Task: estimate the LAK on r2SCAN geometries result for an O atom (bonded to 1 In, 1 Ga and 2 Zn at 1.86 to 2.32 Å) in low-density amorphous InGaZnO₄ (4.75 g/cm³) (pristine, quenched model 8) (remark: such values missed their lab check; a learned potential made the glass).
Answer: C_Q (e²qQ/h) of ¹⁷O -2.11 MHz

Task: estimate the r2SCAN+rVV10 result for the reaction SiH4(g) → SiH3* + H* (dissociative adsorption; SiH3 goes to the Ga adatom and H to the N rest atom) at an adatom and the nearest rest atom (bare Ga and bare N) on 2×2 Ga adatom structure of clean GaN(0001̄) (1.05 nm² supercell) (remark: not checked against measurements).
Answer: adsorption energy before reaction (negative if bound) -0.45 eV and reaction energy ΔE, separated reactants → product -3.03 eV

Q: What does r2SCAN give for an In atom (bonded to 5 O; 3.34 Å from the defect) at interstitial H (charge -1; as a hydroxyl; nearest metals In at 2.3 Å, In at 2.7 Å, Zn at 2.8 Å, In at 2.8 Å and Zn at 3.0 Å) in amorphous indium-zinc oxide (1:1 In:Zn) (remark: such values missed their lab check, which had only other elements; a learned potential made the glass; it may ionize in a larger cell; metals trap two of the electrons, and in HSE06 such forms are almost never as stable as charge +1; includes a lasting rearrangement of the glass)?
A: The QCC C_Q for In-115 is 223 MHz and the quadrupole asymmetry parameter η is 0.55.

Task: estimate the r2SCAN+rVV10 result for AlMeCl2 adsorbed on bare Ir(111) (coverage 0.98 per nm², intact).
Answer: Bader charge on the adsorbate (net, positive for electron loss) 0.61 e and ΔΦ_ads -0.03 eV

Q: What does r2SCAN+rVV10 give for a gain peak (mostly the Ge-H stretch of GeH bonded to Ge and two Si) in the infrared difference spectrum (after less before, reacting groups only, field normal to the surface, 20 cm-1 line width) of the step SiH2Cl2(g) → SiHCl2* + H* (at two bonded surface atoms (bare Ge and bare Ge)) on Si(110) covered with hydrogen except at the reacting site (1.3 nm² surface cell) (remark: the product may have lower forms)?
A: The harmonic wavenumber is 2072 cm-1.

Q: What does scalar-relativistic r2SCAN give for a single gas-phase pair of neutral Kr and Os atoms (screened-to-unscreened ratio of the internuclear potential, for the lowest state found) (remark: not checked against measurements)?
A: The screening function of the repulsive pair potential at 0.8 Å is 0.0117, the screening function of the repulsive pair potential at 0.9 Å is 0.00818 and the screening function of the repulsive pair potential at 1 Å is 0.00573.

Q: What does ωB97X-D3(BJ) give for the gas-phase reaction Ru(cyclo[CHCHCHCHN])(EtCp) + Si(OH)4 → Ru(cyclo[CHCHCHCHN])(OSi(OH)3) + EtCpH (second reactant: a molecular model of a silanol, in a model with no Si-H; surface modeled: silica; EtCpH: 1-ethylcyclopentadiene)?
A: The new H–C bond length in the second product is 1.11 Å and the Mayer bond order of the new H-C bond in the second product is 0.92.

Task: estimate the harmonic transition-state theory on RPBE//rev-vdW-DF2 result for the surface reaction COH_ads → OH_ads + C_ads over Rh(211).
Answer: log10 k_fwd (s⁻¹) at 200 °C 0.8, log10 k_fwd (s⁻¹) at 300 °C 2.8, log10 k_fwd (s⁻¹) at 400 °C 4.3 and log10(k_rev/s⁻¹) at 300 °C, per site at unit coverages 0.0

Task: estimate the r2SCAN result for nitrogen incorporated in place of oxygen in an amorphous oxide of In, Ga and Zn in the atomic ratio 2:3:1 (site: O, original coordination: 2 Ga (1.84, 1.87 Å) + 1 In (2.07 Å), Fermi level: CBM, reference states: ½N₂ and ½O₂) (remark: a learned potential made the glass; not checked against measurements, and a related check on crystals missed; a single hole may be bound too weakly; one site in one model).
Answer: formation energy of the defect in the 0 charge state 4.55 eV

Q: What does scalar-relativistic Hartree-Fock give for a single gas-phase pair of neutral Xe and Pb atoms (lowest state found, E(AB) − E(A) − E(B)) (remark: not checked against measurements; lacks spin-orbit coupling, which matters here)?
A: The interatomic potential at 2 Å is 11.51 eV, the interatomic potential at 2.2 Å is 6.105 eV, the interatomic potential at 2.4 Å is 3.238 eV, the interatomic potential at 2.6 Å is 1.708 eV, the interatomic potential at 2.8 Å is 0.890 eV and the interatomic potential at 3 Å is 0.457 eV.

Task: estimate the transition-state theory on rev-vdW-DF2//r2SCAN+rVV10 result for the reaction O-[C5H13O2Si]* + HfCp2Me2 → O-Hf(C5H5)2Me* + [C5H13O2Si]Me* (HfCp2Me2 = bis(cyclopentadienyl)dimethylhafnium) at a full inhibitor layer of trimethoxy(propyl)silane (bound by Si(nPr)(OMe)3 + H* → SiC5H13O2* + CH4O; 2.5 per nm²), less one molecule per cell, on amorphous HfO2 with 6.7 OH per nm² (1.19 nm² cell, gas at 10 Pa) (remark: not checked against measurements; an unconfirmed saddle; one patch of a glass that a learned potential made; the product can fall back, so it assumes a further step that takes 1 s; with estimated vibrations).
Answer: base-10 logarithm of the per-site net rate in s⁻¹ at 150 °C, assuming no competing reactions -19.3, base-10 logarithm of the per-site net rate in s⁻¹ at 250 °C, assuming no competing reactions -16.1 and base-10 logarithm of the per-site net rate in s⁻¹ at 350 °C, assuming no competing reactions -14.9

Q: What does r2SCAN give for an In atom (bonded to 5 O; 2.61 Å from the defect) at interstitial H (charge -1; as a hydroxyl; nearest metals Zn at 2.3 Å, In at 2.6 Å, In at 2.8 Å, Zn at 2.9 Å and In at 2.9 Å) in amorphous InGaZnO_x (In/Ga/Zn molar ratio 5/1/6) (remark: such values missed their lab check, which had only other elements; a learned potential made the glass; it may ionize in a larger cell; metals trap two of the electrons, and in HSE06 such forms are almost never as stable as charge +1)?
A: The QCC C_Q for In-115 is 217 MHz and the quadrupole asymmetry parameter η is 0.76.